MoSi3C4 in P3m1 | PET-OMat-S (machine-learned potential) | volume 11.1 Å³ per atom
AsLi₂O₆Sb in R-3, No. 148, R-3 site ordering, fraction of unlike pairs = 100% | r2SCAN meta-GGA | formation energy -1.83 eV per atom
VMoS2Te2 in P3m1 | PBE+D3(BJ) | density of states within about 0.2 eV of the Fermi level 0.288 states/eV per atom | spin polarisation near the Fermi level -55.64 % | largest spin moment on one atom 0.675 μB
Fe2Pt3Ni3 in Pmmm | WC (remark: doubtful: it includes the strain energy of another functional's geometry) | formation energy -0.18 eV per atom
O₆PbSnTi₂ in P4/mmm, No. 123 | SevenNet-0 (machine-learned potential) | lowest optical phonon at the zone centre (negative if imaginary) -208.5 cm⁻¹
OSr₂Te in R-3m, No. 166 | DFT (PBE) (remark: without LO-TO splitting) | highest zone-center phonon 238 cm⁻¹
HfTiO4 in P-4m2 | revPBE (remark: doubtful) | hole mass (harmonic mean over directions) 1.270 m_e
GeN₃P in Amm2, No. 38 | DFT (PBE) | hole mass (harmonic mean over directions) 0.856 m_e
SrMg2Bi2 in P-3m1, on the lattice of CaMg2Bi2 | DFT (PBEsol) | elastic constant C33 71.42 GPa | elastic constant C44 30.78 GPa | Poisson's ratio (Hill average) 0.264 | longitudinal speed of sound in a polycrystal 3.624 km/s | transverse speed of sound in a polycrystal 2.051 km/s | elastic Debye temperature 219.9 K
cubic perovskite PZO | r2SCAN meta-GGA | energy relative to the Pbam structure 55.58 meV/atom
K2VSbO6 in Fm-3m, at 9 GPa | DFT (PBE) (remark: doubtful) | mean electronic relative permittivity 6.801 | long-wavelength refractive index (mean over directions) 2.608
Rb12IClBr10 in C2/m, at 1.5 GPa | r2SCAN meta-GGA (remark: doubtful) | hole mass (harmonic mean over directions) 1.218 m_e